GaN, Ca_Ga–Sn_Ga pair, q = +1, S = 1/2, approximately C1 symmetry
functional: r2SCAN on HSE06 geometries
net spin magnetization summed over all Ca sites: 0.04 electrons
net spin magnetization summed over all Ga sites: -0.03 electrons
net spin magnetization summed over all N sites: 0.99 electrons
net spin magnetization summed over all Sn sites: 0.00 electrons